Crystal; Symmetry; Functional; log10 of the Kondo temperature T_K in K; Kondo-model probability of an empty cerium 4f shell [%]; Average mixing strength of the 4f states from the Fermi energy down to 3 eV below it [meV]
CeCo3B2; P6/mmm; GGA-PBEsol; 4.1; 48; 294